Calculated properties

Formula & Space group & Case & Theory & Remark & Result \\
\hline
Ti$_{3}$Si & #86 & - & optB88-vdW//rev-vdW-DF2 & - & formation energy from the elements -0.46 eV per atom \\
p(2×2)-reconstructed clean Si(100) with buckled dimers & - & one impact of a neutral 25 eV Ar atom, incident along the normal, on a line that passes 1.31 Å from Si 0.7 Å below the top and 0.90 Å from Si 1.4 Å below the top, slab at 0 K, depths below the host's highest atom, negative above it & r²SCAN molecular dynamics & one trajectory, not a mean & kinetic energy of the substrate at t = 393 fs 7.32 eV \\
bare Pt(111) & - & reaction Mo(PhEt)2 → C16H19Mo* + H* (by C-H scission; Mo(PhEt)2 = bis(ethylbenzene)molybdenum), 1.07 nm² cell & r²SCAN+rVV10 & this method missed its lab check on barriers; a structure isn't fully relaxed; crowded by its periodic images; its electronic state is in doubt & E$_{TS}$ − E(separated reactants) -2.64 eV \\
amorphous Si$_{3}$N$_{4}$ with 4.3×10¹⁴ cm⁻² NH$_{2}$ and 4.3×10¹⁴ cm⁻² NH & - & reaction [C5H7O2]* + MoO2Br2 → Br* + [C5H7O2]MoO2Br at a full inhibitor layer of acetylacetone (enol) (bound by Hacac + NH2* → C5H7O2* + NH3; 3.4 per nm²), less one molecule per cell,, lateral cell area 1.16 nm², under 10 Pa of gas & transition-state theory on r²SCAN+rVV10 & not checked against measurements; its edge-sharing tetrahedra may be unusually reactive; one patch of a glass that a learned potential made; the slab has a lower form; with estimated vibrations & log10 of the frequency factor for reaction of the adsorbed molecule in s⁻¹ at 400 °C 13.2; log10 of the first-order rate constant for reaction of the adsorbed species, in s⁻¹, at 400 °C -7.9 \\
hafnium nitride & #225 & O interstitial migration, p(H$_{2}$O) = p(H$_{2}$) = 1 bar, assuming a dilute solution and no compound formation & r²SCAN + harmonic transition-state theory & not checked against measurements & base-10 logarithm of the permeability in atoms per meter per second at 100 °C -32.5; base-10 logarithm of the permeability in atoms per meter per second at 400 °C -8.8; base-10 logarithm of the permeability in atoms per meter per second at 800 °C 2.3 \\
organosilicate glass (SiCOH) with one methyl group to three Si (modelled as Si30C10O55H30) & - & reaction Si-O + HCl → Si-Cl + H-O of one molecule with one Si-O bond, at one 1.62 Å bond picked as typical, with the attacked Si bonded to 4 O, and the leaving O to 2 Si at an angle of 137° to the bond & rev-vdW-DF2 on r²SCAN+rVV10 geometries & barely checked against measurements; the glass is a bond-switching model; probably about 0.2 eV too low, to judge by coupled cluster on molecules; the highest of 2 saddles; a higher saddle may lie on the way & transition state energy E$_{TS}$ (referenced to the free gas and pristine glass) 1.33 eV; E$_{a}$ (from the molecule's lowest state next to the bond) 1.43 eV \\
gas-phase reaction SbH2(OMe) → SbH + MeOH & - & - & r²SCAN-D4//PBE0-D3(BJ) & not checked against measurements & ΔH_298K for the reaction 95.9 kJ mol⁻¹ \\
the Σ39 (752)[-111] symmetric tilt grain boundary in fcc Cu & - & - & RPBE & not checked against measurements & ideal work of separation 1.93 J/m^2 \\
P21/c-phase HfO$_{2}$ with 6.25% of cation sites La, 6.25% of cation sites Sc and 3.12% of O sites vacant to compensate charge & - & fully relaxed, single Hf$_{28}$La$_{2}$Sc$_{2}$O$_{62}$ SQS & r²SCAN+rVV10 & not checked against measurements & relative energy with respect to the ferroelectric Pca2_1 phase -22.9 meV per formula unit \\
am-InGaZnO$_{4}$ & - & 19 non-hydroxyl O atoms (those within 4 Å of the defect) at an O vacancy holding two H (charge +2; as one H on metal and a hydroxyl; the missing O was bonded to 3 In and 1 Zn; nearest metals Zn at 1.7 Å, In at 2.2 Å, In at 2.3 Å, In at 2.5 Å and Zn at 3.0 Å) & r2SCAN & not checked against measurements; a learned potential made the glass; without the cell's charged background, about 0.2 eV higher per unit of positive charge & average initial-state O 1s core-level binding energy shift relative to the same atoms in the defect-free structure 0.18 eV \\
tetragonal (P42/nmc) ZrO2 with Lu on 3.12% of the cation sites and Nb on 3.12% of the cation sites & - & stress-free, one quasi-random Zr30LuNbO64 cell & LDA & the same calculation in r2SCAN+rVV10 missed its lab check & mean static relative permittivity at constant strain 39.9; minimum principal static dielectric constant (clamped, constant strain) 21.1; intermediate principal low-frequency dielectric constant at constant strain, ionic plus electronic 47.5; maximum principal value of the clamped static dielectric tensor (constant strain) 51.2 \\
acetylacetone (enol) adsorbed on a free monolayer of h-BN & - & molecularly adsorbed at 0.74 per nm² & r²SCAN+rVV10 & not checked against measurements & E$_{slab}$+ads − E$_{slab}$ − E$_{ads}$,free -0.54 eV \\
the gas-phase dissociative ionization e⁻ + SbCl3(NH3) → SbCl2(NH3) + Cl⁺ + 2 e⁻ & - & - & B2GP-PLYP-D3(BJ)//ωB97X-D3(BJ) & not checked against measurements & thermochemical onset at 0 K 16.30 eV \\
reaction of NH$_{2}$OH, via its O atom, with the SiO$_{2}$ cluster model Si(OSiH$_{3}$)F$_{2}$-OSiH$_{3}$ that breaks the Si–O bond in aqueous solution & - & extra explicit waters: 3, etchant: 1 M, mechanism: associative & PBE0-D3(BJ)/SMD//B3LYP-D4 & this method missed its lab check; the change with temperature is unreliable & decadic logarithm of the Eyring–Polanyi rate per bond in s⁻¹ at 80 °C with etchant at 1 mol dm⁻³ 3.2 \\
reaction [CH3][N]1[SiH]2[N]([CH3])[C]12[CH3]* → cyclo[C(CH3)N(CH3)SiHN(CH3)]* on Ir(111) & - & - & rev-vdW-DF2 & not checked against measurements; a pose with a barely broken bond is lower & surface reaction energy ΔE, each adsorbate in its own cell -0.64 eV \\
fluorine–krypton neutral-atom pair in isolation & - & lowest state found, referenced to the free atoms & scalar-relativistic MP2 & not checked against measurements & interaction energy at a separation of 0.45 Å 912.5 eV; interaction energy at a separation of 0.5 Å 678.9 eV; interaction energy at a separation of 0.6 Å 397.0 eV; interaction energy at a separation of 0.7 Å 235.4 eV; interaction energy at a separation of 0.8 Å 138.1 eV; interaction energy at a separation of 0.9 Å 81.47 eV \\
oxygen interstitial in a TiN(001)/amorphous Al$_{2}$O$_{3}$/TiN(001) sandwich with 5.2 additional oxygen atoms per nm² & - & 3.2 angstrom beneath interface no. 1 within the electrode, 8.6×10¹³ per square centimetre & LAK & one site in one model; only its sign was checked against measurements & shift in electron barrier height (positive if the EWF increases) -0.06 eV \\
ZB gallium arsenide & - & Si$_{Ga}$ defect, 1E20 defects/cc, defect charge +1, free-carrier scattering off & PBEsol (partly with r²SCAN force constants) + T-matrix and Boltzmann transport & the same calculation in r2SCAN missed its lab check on dopants that give free carriers; the defect's scattering is probably a little low & LTC at 300 K with a 20 nm boundary MFP 5.51 W m⁻¹ K⁻¹; LTC at 300 K with a 100 nm boundary MFP 11.5 W m⁻¹ K⁻¹; LTC at 300 K with a 1000 nm boundary MFP 21.5 W m⁻¹ K⁻¹ \\
amorphous In-Ga-Zn oxide (In:Ga:Zn = 4:2:3) & - & O atom (bonded to 2 In, 1 Ga and 1 Zn; 2.71 Å from the defect) at interstitial H (charge -1; as H on metal; nearest metals In at 2.0 Å, In at 2.0 Å, In at 2.3 Å, Zn at 3.0 Å and Zn at 3.0 Å) & r2SCAN & such values missed their lab check; a learned potential made the glass; usually not the lowest form at this charge; includes a lasting rearrangement of the glass & ¹⁷O C_Q 3.73 MHz; quadrupolar asymmetry parameter η$_{Q}$ 0.29 \\
extra Na atom in organosilicate glass (SiCOH), CH$_{2}$ bridge fraction 25% & - & charge state 0, averaged over the lowest-energy site in each cell & r2SCAN & this method missed its lab check; the glass is a bond-switching model; charge or spin leaves the guest in some cells & separation of the sodium atom from its closest neighbor 2.47 Å \\
the gas-phase dissociative electron attachment e⁻ + NiH → Ni + H⁻ & - & - & B2GP-PLYP-D3(BJ)//ωB97X-D3(BJ) & not checked against measurements; the double hybrid and the other functionals disagree; spin-contaminated & thermochemical onset at 0 K 1.43 eV \\
clean W(110) & - & C atom (bonded to H and 2 C, and to 2 W of the surface; one of 2 alike) of intact adsorbed pyrrole, surface coverage 0.88 nm⁻² & r²SCAN ΔSCF on r²SCAN+rVV10 geometries & its lab check passed, but had no case like this & C 1s core-level binding energy relative to E$_{F}$ (calibrated against one experimental peak) 284.31 eV \\
gaseous In(NMe2) & - & name: (dimethylamido)indium & binary-encounter-Bethe (BEB) theory on Hartree-Fock orbitals with an ωB97M-V threshold & not checked against measurements & Maxwellian electron-impact ionization rate coefficient at T$_{e}$ = 2 eV 1.1e-15 m³/s; Maxwellian electron-impact ionization rate coefficient at T$_{e}$ = 3 eV 5.8e-15 m³/s; Maxwellian electron-impact ionization rate coefficient at T$_{e}$ = 5 eV 2.6e-14 m³/s; Maxwellian electron-impact ionization rate coefficient at T$_{e}$ = 10 eV 1.1e-13 m³/s \\
2H-MoSe2 & P63/mmc & Ga on Mo's site & r²SCAN+rVV10 & - & gallium Bader net charge at a total defect charge of -1 1.06 e; gallium Bader net charge at a total defect charge of -2 1.09 e; gallium Bader net charge at a total defect charge of -3 1.08 e \\